{"formula": "amorphous carbon-doped silicon oxide (SiCOH) with a methyl/Si molar ratio of two thirds (represented by Si₂₇C₁₈O₄₅H₅₄)", "case": "reaction Si-O + HF → Si-F + H-O of one molecule with one Si-O bond, one representative Si–O–Si bridge (angle 148°, bond to be broken 1.63 Å), attacked Si linked to 3 O and 1 C, leaving O to 2 Si, molecule alongside but not yet reacted", "xc": "r²SCAN+rVV10", "remark": "the glass is a bond-switching model", "interatomic distance from the attacked Si center to the leaving-group O [Å]": 1.67, "d(Si–F) between the attacked atom and the F from the molecule [Å]": 2.78, "interatomic distance between the reacting molecule's F and the migrating H [Å]": 0.97, "O···H distance (leaving atom to transferred atom) [Å]": 1.52}
{"formula": "organosilicate glass (SiCOH) with CH2 as a quarter of its bridges (modelled as Si32C16O48H32)", "case": "reaction Si-O + H2O → Si-OH + H-O of one molecule with one Si-O bond, at one 1.63 Å bond picked for a low transition state, with the attacked Si bonded to 4 O, and the leaving O to 2 Si at an angle of 134° to the bond, in the product", "xc": "r²SCAN+rVV10", "remark": "the glass is a bond-switching model", "interatomic distance from the attacked Si center to the leaving-group O [Å]": 3.74, "d(Si–O) between the attacked atom and the O from the molecule [Å]": 1.64, "interatomic distance between the reacting molecule's O and the migrating H [Å]": 1.60, "O···H distance (leaving atom to transferred atom) [Å]": 0.98}
{"formula": "OSG (SiCOH) with one methyl group per Si atom (modeled as Si₂₂C₂₂O₃₃H₆₆)", "case": "reaction Si-O + H2O → Si-OH + H-O of one molecule with one Si-O bond, one representative Si–O–Si bridge (angle 168°, bond to be broken 1.62 Å), attacked Si linked to 3 O and 1 C, leaving O to 2 Si, molecule alongside but not yet reacted", "xc": "r²SCAN+rVV10", "remark": "the glass is a bond-switching model", "interatomic distance from the attacked Si center to the leaving-group O [Å]": 1.62, "d(Si–O) between the attacked atom and the O from the molecule [Å]": 3.25, "interatomic distance between the reacting molecule's O and the migrating H [Å]": 0.97, "O···H distance (leaving atom to transferred atom) [Å]": 2.93}
{"formula": "glassy SiO₂", "case": "reaction Si-O + NH3 → Si-NH2 + H-O of one molecule with one Si-O bond, one 1.63 Å bond taken as typical, in a 126° Si–O–Si linkage with 4 O on the attacked Si and 2 Si on the leaving-group O, reactant state with the molecule nearby", "xc": "r²SCAN+rVV10", "remark": "a learned potential made the glass; other bonds change too", "interatomic distance from the attacked Si center to the leaving-group O [Å]": 1.63, "d(Si–N) between the attacked atom and the N from the molecule [Å]": 3.70, "interatomic distance between the reacting molecule's N and the migrating H [Å]": 1.01, "O···H distance (leaving atom to transferred atom) [Å]": 2.10}
{"formula": "non-crystalline silicon oxycarbide containing 9 atom % C but no H (simulation cell Si₄₂C₁₀O₆₄)", "case": "reaction Si-O + HCl → Si-Cl + H-O of one molecule with one Si-O bond, one representative Si–O–Si bridge (angle 129°, bond to be broken 1.66 Å), attacked Si linked to 3 O and 1 C, leaving O to 2 Si, molecule alongside but not yet reacted", "xc": "r²SCAN+rVV10", "remark": "the glass is a bond-switching model", "interatomic distance from the attacked Si center to the leaving-group O [Å]": 1.65, "d(Si–Cl) between the attacked atom and the Cl from the molecule [Å]": 4.65, "interatomic distance between the reacting molecule's Cl and the migrating H [Å]": 1.29, "O···H distance (leaving atom to transferred atom) [Å]": 3.56}
{"formula": "amorphous SiO_x (x = 1.75) in a supercell of composition Si₄₀O₇₀", "case": "reaction Si-O + H2O → Si-OH + H-O of one molecule with one Si-O bond, TS structure for a 1.63 Å scissile bond chosen as representative, where the attacked silicon has 4 O ligands and the leaving oxygen binds 2 Si at 139° to the bond", "xc": "r²SCAN+rVV10", "remark": "the glass is a bond-switching model; the highest of 2 saddles; a higher saddle may lie on the way", "interatomic distance from the attacked Si center to the leaving-group O [Å]": 2.35, "d(Si–O) between the attacked atom and the O from the molecule [Å]": 1.68, "interatomic distance between the reacting molecule's O and the migrating H [Å]": 1.64, "O···H distance (leaving atom to transferred atom) [Å]": 0.99}
{"formula": "phosphorus-doped oxide (PSG) with 1 P per 8 Si (Si₃₂P₄O₇₄ cell)", "case": "reaction Si-O + HF → Si-F + H-O of one molecule with one Si-O bond, unreacted molecule beside one Si–O bond (1.62 Å, chosen for a low saddle-point energy), Si under attack 4-fold coordinated by O, leaving O 2-fold by Si at 132° to the bond", "xc": "r²SCAN+rVV10", "remark": "the glass is a bond-switching model", "interatomic distance from the attacked Si center to the leaving-group O [Å]": 1.62, "d(Si–F) between the attacked atom and the F from the molecule [Å]": 3.61, "interatomic distance between the reacting molecule's F and the migrating H [Å]": 0.96, "O···H distance (leaving atom to transferred atom) [Å]": 2.81}
{"formula": "glassy Si₂N₂O", "case": "reaction Si-O + HCl → Si-Cl + H-O of one molecule with one Si-O bond, product, one typical site with d(Si–O) = 1.63 Å and ∠Si–O–Si = 135° before reaction, attacked Si bound to 2 O + 2 N, leaving O to 2 Si", "xc": "r²SCAN+rVV10", "remark": "a learned potential made the glass; the molecule splits at another bond first", "interatomic distance from the attacked Si center to the leaving-group O [Å]": 2.87, "d(Si–Cl) between the attacked atom and the Cl from the molecule [Å]": 2.02, "interatomic distance between the reacting molecule's Cl and the migrating H [Å]": 3.16, "O···H distance (leaving atom to transferred atom) [Å]": 0.98}